Simulation summary

MGGAC predicts that the (001) facet of Sr5Ca2 in C2/m, no. 12 (slab thickness = 9.1 Å) has an electron work function of 2.4 eV.
HSE predicts that a film with its surfaces parallel to the (0001) planes of MnPt2Ni9 (approx. thickness: 12 Å, orientation: {111} (parent cubic basis), substitution: Co for outermost Ni) has an electron work function of 4.9 eV.
HSE predicts that a film with its surfaces parallel to the (110) planes of HfPd2In (thickness ~10 Å, Al replacing the outermost In atoms) has an electron work function of 4.3 eV.
r²SCAN gives the (100) facet of FePt3Ga in C2/c, no. 15 (slab thickness = 4.4 Å) an electron work function of 5.0 eV.
HSE predicts that a film with its surfaces parallel to the (100) planes of La2Rh2Bi (with a thickness of about 8 Å, orientation given in the ordered crystal's own axes) (remark: doubtful) has an electron work function of 2.8 eV.
GGA-PBEsol gives the (100) facet of La2Ni4P3 in I-4m2, no. 119 (slab thickness = 7.9 Å) an electron work function of 3.8 eV.
GGA-PBEsol predicts that the (0001) surface of V3Ru2Fe2 in R-3m (11.8 Å film) (remark: doubtful) has an electron work function of 4.5 eV.
GGA-PBEsol predicts that the (10-10) facet of Ca3RhIn3Ge2 in P-62m, no. 189 (slab thickness = 12.7 Å) has an electron work function of 3.2 eV.